First-principles data

## crystalline Zr3Nb on amorphous HfSiO4 with 7 O/nm² between them
r2SCAN meta-GGA results
remark: a learned potential made the glass; this method failed its lab check
WF_eff: 4.067 eV

## crystalline Hf<sub>3</sub>TiN<sub>4</sub> on an a-ZrO<sub>2</sub> substrate
r2SCAN meta-GGA results
remark: a learned potential made the glass; this method failed its lab check
WF_eff: 3.491 eV

## crystalline TiC on amorphous ZrO2 with 7 O/nm² between them
r2SCAN meta-GGA results
remark: a learned potential made the glass; this method failed its lab check
WF_eff: 3.839 eV

## PdTa on amorphous HfO2
r2SCAN meta-GGA results
remark: a learned potential made the glass; this method failed a lab check: effective work function on HfO₂
WF_eff: 4.035 eV

## RuTi on an a-HfSiO<sub>4</sub> substrate
r2SCAN meta-GGA results
remark: a learned potential made the glass; this method failed a lab check: effective work function on HfO₂
WF_eff: 4.125 eV

## Ga<sub>3</sub>Hf on an a-SiO<sub>2</sub> substrate
r2SCAN meta-GGA results
remark: a learned potential made the glass
WF_eff: 4.383 eV
separated-electrode WF: 4.317 eV
unrelaxed interfacial separation energy per unit area: 0.277 J m-2

## Ta<sub>3</sub>Ir on an a-HfSiO<sub>4</sub> substrate
r2SCAN meta-GGA results
remark: a learned potential made the glass; this method failed a lab check: effective work function on HfO₂
WF_eff: 4.194 eV

## crystalline HfN on an a-Al<sub>2</sub>O<sub>3</sub> substrate, with 4.5 interfacial O atoms per nm²
r2SCAN meta-GGA results
remark: a learned potential made the glass; this method failed its lab check
WF_eff: 3.929 eV

## Mo<sub>3</sub>Nb on an a-ZrO<sub>2</sub> substrate
r2SCAN meta-GGA results
remark: a learned potential made the glass; this method failed a lab check: effective work function on HfO₂
WF_eff: 3.960 eV

## crystalline MoTiN<sub>2</sub> on an a-ZrO<sub>2</sub> substrate, with 4.5 interfacial O atoms per nm²
r2SCAN meta-GGA results
remark: a learned potential made the glass; this method failed its lab check
WF_eff: 5.085 eV

## crystalline Pt<sub>3</sub>Ni on an a-ZrO<sub>2</sub> substrate, with 4.5 interfacial O atoms per nm²
r2SCAN meta-GGA results
remark: a learned potential made the glass; this method failed its lab check
WF_eff: 5.877 eV

## CdIr on an a-ZrO<sub>2</sub> substrate
r2SCAN meta-GGA results
remark: a learned potential made the glass; this method failed a lab check: effective work function on HfO₂
WF_eff: 3.953 eV

## largely disordered Zr<sub>3</sub>Ni on an a-Al<sub>2</sub>O<sub>3</sub> substrate
r2SCAN meta-GGA results
remark: a learned potential made the glass; this method failed its lab check
WF_eff: 3.266 eV

## crystalline Ta<sub>3</sub>Lu on an a-HfO<sub>2</sub> substrate
r2SCAN meta-GGA results
remark: a learned potential made the glass; this method failed its lab check
WF_eff: 3.582 eV

## largely disordered Tl on an a-HfO<sub>2</sub> substrate
r2SCAN meta-GGA results
remark: a learned potential made the glass; this method failed its lab check
WF_eff: 3.816 eV

## Au on an a-HfO<sub>2</sub> substrate
r2SCAN meta-GGA results
remark: a learned potential made the glass; this method failed a lab check: effective work function on HfO₂
WF_eff: 4.922 eV

## largely disordered PbPt on an a-HfO<sub>2</sub> substrate, with 4.5 interfacial O atoms per nm²
r2SCAN meta-GGA results
remark: a learned potential made the glass; this method failed its lab check
WF_eff: 5.373 eV

## crystalline RuTi on an a-HfO<sub>2</sub> substrate, with 4.5 interfacial O atoms per nm²
r2SCAN meta-GGA results
remark: a learned potential made the glass; this method failed its lab check
WF_eff: 4.200 eV

## largely disordered Ba on an a-Al<sub>2</sub>O<sub>3</sub> substrate, with 2 interfacial O atoms per nm²
r2SCAN meta-GGA results
remark: a learned potential made the glass; this method failed its lab check
WF_eff: 3.146 eV

## AuTi on an a-Al<sub>2</sub>O<sub>3</sub> substrate
r2SCAN meta-GGA results
remark: a learned potential made the glass; this method failed a lab check: effective work function on HfO₂
WF_eff: 4.049 eV

## BiPt on amorphous Al2O3
r2SCAN meta-GGA results
remark: a learned potential made the glass; this method failed a lab check: effective work function on HfO₂
WF_eff: 4.150 eV

## Pt<sub>3</sub>Ca on an a-SiO<sub>2</sub> substrate
r2SCAN meta-GGA results
remark: a learned potential made the glass
WF_eff: 3.467 eV
separated-electrode WF: 2.740 eV
unrelaxed interfacial separation energy per unit area: 1.225 J m-2

## Ir3Sr on amorphous HfO2
r2SCAN meta-GGA results
remark: a learned potential made the glass; this method failed a lab check: effective work function on HfO₂
WF_eff: 3.592 eV

## crystalline Ta3Pt on amorphous ZrO2 with 2 O/nm² between them
r2SCAN meta-GGA results
remark: a learned potential made the glass; this method failed its lab check
WF_eff: 3.768 eV

## crystalline Zr3WN4 on amorphous ZrO2 with 4.5 O/nm² between them
r2SCAN meta-GGA results
remark: a learned potential made the glass; this method failed its lab check
WF_eff: 4.019 eV

## largely disordered PbW on an a-ZrO<sub>2</sub> substrate, with 2 interfacial O atoms per nm²
r2SCAN meta-GGA results
remark: a learned potential made the glass; this method failed its lab check
WF_eff: 4.077 eV

## crystalline MoTa on amorphous HfSiO4 with 7 O/nm² between them
r2SCAN meta-GGA results
remark: a learned potential made the glass; this method failed its lab check
WF_eff: 4.522 eV

## largely disordered NbY on an a-Al<sub>2</sub>O<sub>3</sub> substrate, with 4.5 interfacial O atoms per nm²
r2SCAN meta-GGA results
remark: a learned potential made the glass; this method failed its lab check
WF_eff: 3.137 eV

## MoW on amorphous HfO2
r2SCAN meta-GGA results
remark: a learned potential made the glass; this method failed a lab check: effective work function on HfO₂
WF_eff: 3.895 eV

## Ba<sub>3</sub>Ti on an a-HfO<sub>2</sub> substrate
r2SCAN meta-GGA results
remark: a learned potential made the glass; this method failed a lab check: effective work function on HfO₂
WF_eff: 3.257 eV

## Ca<sub>3</sub>Ta on an a-SiO<sub>2</sub> substrate
r2SCAN meta-GGA results
remark: a learned potential made the glass
WF_eff: 2.964 eV
separated-electrode WF: 2.671 eV

## crystalline Zr3Sc on amorphous Al2O3 with 4.5 O/nm² between them
r2SCAN meta-GGA results
remark: a learned potential made the glass; this method failed its lab check
WF_eff: 3.394 eV